Calculated properties

We ran DFT-r2SCAN on Tb₃Cu₄Sn₂Ge₂ in Immm, No. 71 and found that its unscreened plasma frequency ω_p from the r²SCAN functional is 3.15 eV, its ρ(300 K) for 8 nm × 8 nm wire from r2SCAN is 27.5 μΩ-cm, its Ziman resistivity ρ_e-ph at T = 77 K (r²SCAN) is 3.72 μΩ-cm, its Drude momentum relaxation time at room temperature calculated with r²SCAN is 23.9 fs, its temperature coefficient of resistivity (TCR) due to electron-phonon scattering at room temperature, calculated with r2SCAN is 0.353 % per K and its ratio of the resistivity along the least conductive direction to that along the most conductive is 2.80.
When HoNi5B2 in Immm is calculated with DFT-r2SCAN, the unscreened plasma frequency ω_p from the r²SCAN functional is 4.39 eV, the ρ(300 K) for 8 nm × 8 nm wire from r2SCAN is 18.6 μΩ-cm, the electron-phonon resistivity at 77 K in the Ziman approximation is 1.89 μΩ-cm, the Drude momentum relaxation time at room temperature calculated with r²SCAN is 15.6 fs, the temperature coefficient of resistivity (TCR) due to electron-phonon scattering at room temperature, calculated with r2SCAN is 0.408 % per K and the resistivity anisotropy ρ_max/ρ_min (r2SCAN) is 2.57.
When Ag₂Au₈In in C2/m, No. 12 is calculated with DFT-r2SCAN, the unscreened plasma frequency ω_p from the r²SCAN functional is 6.68 eV, the ρ(300 K) for 8 nm × 8 nm wire from r2SCAN is 20.5 μΩ-cm, the electron-phonon resistivity at 77 K in the Ziman approximation is 1.72 μΩ-cm, the Drude momentum relaxation time at room temperature calculated with r²SCAN is 14.3 fs, the temperature coefficient of resistivity (TCR) due to electron-phonon scattering at room temperature, calculated with r2SCAN is 0.340 % per K and the resistivity anisotropy ρ_max/ρ_min (r2SCAN) is 1.15.
When ScMo₂ in Fd3̄m, No. 227 is calculated with DFT-r2SCAN, the unscreened plasma frequency ω_p from the r²SCAN functional is 5.70 eV, the ρ(300 K) for 8 nm × 8 nm wire from r2SCAN is 32.7 μΩ-cm, the Ziman resistivity ρ_e-ph at T = 77 K (r²SCAN) is 3.81 μΩ-cm, the Drude momentum relaxation time at room temperature calculated with r²SCAN is 6.5 fs, the temperature coefficient of resistivity (TCR) due to electron-phonon scattering at room temperature, calculated with r2SCAN is 0.359 % per K and the resistivity anisotropy ρ_max/ρ_min (r2SCAN) is 1.00.
When Sc₅SbSe₅ in Cm, No. 8 (spin-orbit: if heavy) is calculated with the bands' velocities (r²SCAN, with PBEsol's spin-orbit correction), the unscreened plasma frequency ω_p from the r²SCAN functional is 3.49 eV.
When Ho₃P₂S in Immm, No. 71 is calculated with DFT-r2SCAN, the unscreened plasma frequency ω_p from the r²SCAN functional is 4.60 eV, the ρ(300 K) for 8 nm × 8 nm wire from r2SCAN is 29.4 μΩ-cm, the Ziman resistivity ρ_e-ph at T = 77 K (r²SCAN) is 2.00 μΩ-cm, the Drude momentum relaxation time at room temperature calculated with r²SCAN is 16.1 fs, the phonon-limited temperature coefficient of resistivity α (300 K) is 0.377 % per K and the resistivity anisotropy ρ_max/ρ_min (r2SCAN) is 1.07.
We ran DFT-r2SCAN on Sc5Se2 in C2/c and found that its unscreened plasma frequency ω_p from the r²SCAN functional is 1.61 eV, its ρ(300 K) for 8 nm × 8 nm wire from r2SCAN is 276.1 μΩ-cm, its Ziman resistivity ρ_e-ph at T = 77 K (r²SCAN) is 45.24 μΩ-cm, its Drude momentum relaxation time at room temperature calculated with r²SCAN is 6.8 fs, its temperature coefficient of resistivity (TCR) due to electron-phonon scattering at room temperature, calculated with r2SCAN is 0.360 % per K and its ratio of the resistivity along the least conductive direction to that along the most conductive is 1.88.
We ran DFT-r2SCAN on Sc₆N₅ in C2/m, No. 12 and found that its unscreened plasma frequency ω_p from the r²SCAN functional is 3.03 eV, its ρ(300 K) for 8 nm × 8 nm wire from r2SCAN is 44.3 μΩ-cm, its Ziman resistivity ρ_e-ph at T = 77 K (r²SCAN) is 0.55 μΩ-cm, its Drude momentum relaxation time at room temperature calculated with r²SCAN is 27.8 fs, its phonon-limited temperature coefficient of resistivity α (300 K) is 0.520 % per K and its resistivity anisotropy ρ_max/ρ_min (r2SCAN) is 1.30.